Calculated properties

We ran r2SCAN+rVV10 on α-PbO (P4/nmm) (at 300 K) and found that its median group speed of heat-carrying modes in the direction of poorest heat conduction is 0.91 km s⁻¹ and its median lifetime of phonons carrying heat along the worst-conducting direction is 34 ps.

When CuSc5S8 (F-43m) is calculated with r2SCAN, the max. phonon frequency is 406 cm⁻¹, the highest Γ-point LO phonon wavenumber is 406 cm⁻¹, the phonon band center is 221 cm⁻¹, the equivalent Debye temperature for the first phonon frequency moment is 423 K, the maximum phonon gap width Δω_max is 13 cm⁻¹ and the vibrational zero-point energy is 41.0 meV atom⁻¹.

When GaRhS3 (Pnma) (at 600 K) is calculated with r2SCAN, the median group speed of heat-carrying modes in the direction of poorest heat conduction is 1.6 km s⁻¹ and the median lifetime of phonons carrying heat along the worst-conducting direction is 35 ps.

When monoclinic SrVAs2O8 (C2/m, #12) is calculated with r2SCAN+U and HSE06 (remark: has imaginary modes), the ion-clamped dielectric constant is 3.51, the refractive index n is 1.87, the birefringence magnitude is 0.116, the below-gap reflectance is 0.092, the electronic polarisability is 17.7 Å³ per formula unit and the highest polar LO phonon frequency is 947 cm⁻¹.